an O vacancy holding one H in amorphous In-Ga-Zn oxide (In:Ga:Zn = 4:1:1), mean over 3 sites with 3 In around the site by hybrid DFT (HSE06) (remark: a learned potential made the glass; not checked against measurements; in r2SCAN it would probably ionise first at some sites) → minimum barrier for a single hop converting M–H to hydroxyl, q = +1 1.14 eV
single H substituting for one O in amorphous Ga–Zn oxide of composition Ga:Zn = 2:1, mean over 11 sites with 2 Ga + 1 Zn around the site by hybrid DFT (HSE06) (remark: a learned potential made the glass; not checked against measurements) → minimum single-hop migration barrier of H among metal sites, q = +1 1.73 eV
an O vacancy holding two H in amorphous InGaZnO4 (cooled at 3 K/ps), mean over sites by DFT (r2SCAN) (remark: a learned potential made the glass; not checked against measurements; in r2SCAN it would probably ionise first at some sites) → minimum single-hop migration barrier of H among metal sites, q = 0 0.70 eV, minimum single-hop activation energy for 2 M–H → M–H + OH (q = 0) 1.29 eV, lowest single-hop energy barrier to association of two cation-bound H atoms into H2 at net charge 0 1.15 eV
interstitial H in amorphous In-Ga-Zn oxide (In:Ga:Zn = 1:2:1), mean over sites by HSE06 (relaxed in HSE06) (remark: a learned potential made the glass; not checked against measurements; in r2SCAN it would probably ionise first at some sites) → minimum single-hop migration barrier of H among metal sites, q = -1 0.87 eV
interstitial H in amorphous In-Zn oxide (In:Zn = 1:3), mean over 3 sites with 1 In + 1 Zn around the site by hybrid DFT (HSE06) (remark: a learned potential made the glass; not checked against measurements; in r2SCAN it would probably ionise first at some sites; a larger cell would probably lower r2SCAN's barrier at some sites) → minimum single-hop migration barrier of H among metal sites, q = -1 0.91 eV
a-In-Zn-O (In:Zn = 2:1) containing an H_i defect, mean over sites by DFT (r2SCAN) (remark: a learned potential made the glass; not checked against measurements) → lowest single-hop barrier for proton transfer to another O, charge +1 0.72 eV
a-In-Ga-O (In:Ga = 3:1) containing an H_i defect, mean over sites by HSE06 (relaxed in HSE06) (remark: a learned potential made the glass; not checked against measurements; in r2SCAN it would probably ionise first at some sites) → minimum single-hop migration barrier of H among metal sites, q = -1 0.76 eV
single H substituting for one O in amorphous Ga–Zn oxide of composition Ga:Zn = 1:1, mean over 4 sites with 1 Ga + 2 Zn around the site by hybrid DFT (HSE06) (remark: a learned potential made the glass; not checked against measurements) → minimum barrier for a single hop converting M–H to hydroxyl, q = +1 1.35 eV, minimum single-hop migration barrier of H among metal sites, q = +1 1.72 eV
interstitial H in amorphous In-Ga-Zn oxide (In:Ga:Zn = 1:3:2), mean over 5 sites with 1 In + 1 Ga around the hydroxyl's O by hybrid DFT (HSE06) (remark: a learned potential made the glass; not checked against measurements) → lowest single-hop barrier for proton transfer to another O, charge +1 0.79 eV
doubly H-occupied O vacancy in amorphous indium gallium zinc oxide (In:Ga:Zn = 5:1:6), mean over sites by HISS (remark: a learned potential made the glass; not checked against measurements; a larger cell would probably lower r2SCAN's barrier at some sites) → minimum single-hop activation energy for 2 M–H → M–H + OH (q = 0) 1.51 eV, lowest single-hop energy barrier to association of two cation-bound H atoms into H2 at net charge 0 1.71 eV
O-site vacancy in 1:5 Ga:Zn amorphous oxide (cation atomic ratio), mean over 6 sites with 1 Ga + 3 Zn around the O site by hybrid DFT (HSE06) (remark: a learned potential made the glass; not checked against measurements) → minimum one-hop energy barrier for vacancy migration, charge +2 0.71 eV
interstitial molecular H2 in amorphous indium gallium oxide (In:Ga = 1:1), mean over sites beside voids by DFT (r2SCAN) (remark: a learned potential made the glass; not checked against measurements) → lowest one-step dissociation barrier of H2 to M–H and O–H (charge 0) 0.57 eV, minimum energy barrier for one H2 hop to another site at charge 0 0.95 eV
O-site vacancy in 5:1 In:Zn amorphous oxide (cation atomic ratio), mean over sites by DD-PBE0 (remark: a learned potential made the glass; not checked against measurements) → minimum one-hop energy barrier for vacancy migration, charge +2 0.56 eV
interstitial H in a non-crystalline In-Ga-Zn mixed oxide (In:Ga:Zn = 2:1:3 by moles of metal), mean over 3 sites with 3 Zn around the site by hybrid DFT (HSE06) (remark: a learned potential made the glass; not checked against measurements; in r2SCAN it would probably ionise first at some sites) → minimum single-hop migration barrier of H among metal sites, q = -1 0.70 eV
O vacancy binding two H atoms in amorphous In-Zn-O (In:Zn = 1:2), mean over sites by HSE06 (relaxed in HSE06) (remark: a learned potential made the glass; not checked against measurements; a larger cell would probably lower r2SCAN's barrier at some sites) → lowest single-hop energy barrier to association of two cation-bound H atoms into H2 at net charge 0 1.26 eV, minimum single-hop activation energy for 2 M–H → M–H + OH (q = 0) 1.14 eV